DFT results

Formula, Space group, System, Functional, Result, measured
A15 Mo3Al, Pm-3n, -, r²SCAN, cell volume per atom 15.1 A^3/atom, -
LaYO₃ (lanthanum yttrium oxide), P3m1, at p = 6 GPa, GGA-PBEsol, cell volume per atom 14.0 A^3/atom, -
2H-SnS2, P-3m1, -, PBE+D3(BJ), bulk modulus 37 GPa, bulk modulus 27.9 GPa
zinc-blende beryllium telluride, -, -, GGA-PBE, CBM effective mass 0.36 mₑ, -